Simulation summary

crystal & case & method & remark & log₁₀ of the net reaction rate per surface site (s⁻¹) at 150 °C, side reactions ignored & log₁₀ of the net reaction rate per surface site (s⁻¹) at 250 °C, side reactions ignored & log₁₀ of the net reaction rate per surface site (s⁻¹) at 350 °C, side reactions ignored \\
\hline
amorphous SiO₂ surface with an OH density of 4.1 nm⁻² & reaction O-[C3H9Si]* + HfCl4 → O-HfCl3* + [C3H9Si]Cl at a full inhibitor layer of (dimethylamino)trimethylsilane (bound by SiMe3(NMe2) + H* → SiC3H9* + C2H7N; 2.8 per nm²), less one molecule per cell,, 1.45 nm² cell, gas at 10 Pa & transition-state theory on optB88-vdW//r2SCAN+rVV10 & not checked against measurements; one patch of a glass that a learned potential made; the slab has a lower form; with estimated vibrations & -7.9 & -6.5 & -5.5 \\